{"compound": "IrZr3S (1 0 0) surface", "space_group": "Cmcm, no. 63", "system": "outermost layer IrZr3S, subsurface IrZr3S", "method": "DFT (r2SCAN)", "E_surf [J m⁻²]": 1.92}
{"compound": "RuV8 (1 0 0) surface", "space_group": "I4/mmm, no. 139", "system": "outermost layer 3 V, subsurface V2Ru", "method": "DFT (r2SCAN)", "E_surf [J m⁻²]": 3.01}
{"compound": "HgCu2SiSe2S2 (1 0 0) surface", "space_group": "C2, no. 5", "system": "outermost layer half a plane of Cu, subsurface Se", "method": "DFT (r2SCAN)", "E_surf [J m⁻²]": 0.31}
{"compound": "ZrSiS", "space_group": "P4/nmm", "system": "(001) surface, ending in S over Zr", "method": "DFT (r2SCAN)", "E_surf [J m⁻²]": 0.36}
{"compound": "CsYP2O7", "space_group": "P21/c", "system": "(010) surface, ending in O over O, O and O", "method": "DFT (r2SCAN)", "E_surf [J m⁻²]": 0.87}
{"compound": "D022 TiAl3", "space_group": "I4/mmm", "system": "(101) surface, ending in half a plane of Al over Al and Ti", "method": "DFT (r2SCAN)", "E_surf [J m⁻²]": 1.88}
{"compound": "Nb3MnO6 (1 1 -1) surface", "space_group": "C2/m, no. 12", "system": "outermost layer 2 O, subsurface O", "method": "DFT (r2SCAN)", "E_surf [J m⁻²]": 0.82}
{"compound": "Sn2Al2Sr3 (0 0 1) surface", "space_group": "Immm, no. 71", "system": "outermost layer Sr, subsurface Sn", "method": "DFT (r2SCAN)", "E_surf [J m⁻²]": 0.40}
{"compound": "ordered Sr0.2Ca0.8Se (1 0 1) surface", "space_group": "C2/m, no. 12", "system": "outermost layer SrCa4Se5, subsurface SrCa4Se5", "method": "r2SCAN+rVV10", "E_surf [J m⁻²]": 0.55}
{"compound": "La3NiPd", "space_group": "C2/m", "system": "(20-1) surface, ending in La over La, La and Ni", "method": "DFT (r2SCAN)", "E_surf [J m⁻²]": 0.59}
{"compound": "sulvanite Cu3VS4", "space_group": "P-43m", "system": "(110) surface, ending in half a plane of Cu over S", "method": "DFT (r2SCAN)", "E_surf [J m⁻²]": 0.75}
{"compound": "Nb3B3C (0 0 1) surface", "space_group": "Cmcm, no. 63", "system": "outermost layer Nb3B3C, subsurface Nb3B3C", "method": "DFT (r2SCAN)", "E_surf [J m⁻²]": 3.10}
{"compound": "NiPd2Zn3", "space_group": "P4/mmm", "system": "(001) surface, ending in half a plane of Zn over Pd, Zn and Ni", "method": "DFT (r2SCAN)", "E_surf [J m⁻²]": 1.72}
{"compound": "Cu2LaGe2 (0 0 1) surface", "space_group": "I4/mmm, no. 139", "system": "outermost layer half a plane of La, subsurface Ge", "method": "DFT (r2SCAN)", "E_surf [J m⁻²]": 1.44}
{"compound": "BaMg2Ti2O7", "space_group": "Imm2", "system": "(010) surface, ending in half a plane of BaO over TiO2", "method": "DFT (r2SCAN)", "E_surf [J m⁻²]": 1.41}
{"compound": "orthorhombic silver indium sulfide (0 1 0) surface", "system": "outermost layer AgInS2, subsurface AgInS2", "method": "DFT (r2SCAN)", "E_surf [J m⁻²]": 0.43}